DFT results

With HSE, we obtain for the (Mg_{Ga} + Cl_{O}) complex in monoclinic Ga2O3 (remark: shallow levels aren't counted) a highest stable charge state of 1 e and a lower limit of the stable charge-state range of 0 e.

Calculations on Ba_{Hf} in baddeleyite-type HfO2 with HSE (remark: the host may rearrange around Ba_Hf(+1); a lower state of Ba_Hf(+1) may be missing; shallow levels aren't counted) yield a highest stable charge state of 1 e.

With HSE, we obtain for F on N's site next to P on N's site in wurtzite GaN [P63mc] (remark: shallow levels aren't counted) a highest stable charge state of 2 e and a lower limit of the stable charge-state range of 0 e.

Calculations on the (Se_{Si} + Au_{Si}) complex in diamond cubic Si [No. 227] with HSE (remark: shallow levels aren't counted) yield a highest stable charge state of 2 e and a lower limit of the stable charge-state range of -1 e.

With HSE, we obtain for the (H_{i} + Ga_{Sn}) complex in rutile SnO2 (remark: shallow levels aren't counted) a highest stable charge state of 1 e and a lower limit of the stable charge-state range of 0 e.

With HSE, we obtain for the (S_{Ge} + B_{Ge}) complex in diamond-cubic Ge (remark: shallow levels aren't counted) a highest stable charge state of 1 e and a lower limit of the stable charge-state range of 0 e.

Calculations on the (Si_{Sc} + F_{O}) complex in cubic Sc2O3 [No. 206] with HSE (remark: shallow levels aren't counted) yield a highest stable charge state of 2 e and a lower limit of the stable charge-state range of -2 e.

Calculations on Hf_{Al} in theta-Al2O3 [No. 12] with HSE (remark: shallow levels aren't counted) yield a highest stable charge state of 1 e and a lower limit of the stable charge-state range of -1 e.

Calculations on the (V_{O} + Si_{Ge}) complex in α-quartz GeO2 with HSE (remark: Si_Ge–v_O(+2) may not be converged; shallow levels aren't counted) yield a highest stable charge state of 2 e.

With HSE, we obtain for the (Ca_{Zr} + Al_{Zr}) complex in monoclinic ZrO2 (remark: the host may rearrange around Al_Zr–Ca_Zr(+1); a lower state of Al_Zr–Ca_Zr(+1) may be missing; shallow levels aren't counted) a highest stable charge state of 1 e.

Calculations on C_{O} in low quartz (SiO2) with HSE (remark: shallow levels aren't counted) yield a highest stable charge state of 2 e and a lower limit of the stable charge-state range of -2 e.

Calculations on P on Si's site next to interstitial C in 4H-SiC [P63mc] with HSE (remark: shallow levels aren't counted) yield a highest stable charge state of 3 e and a lower limit of the stable charge-state range of -1 e.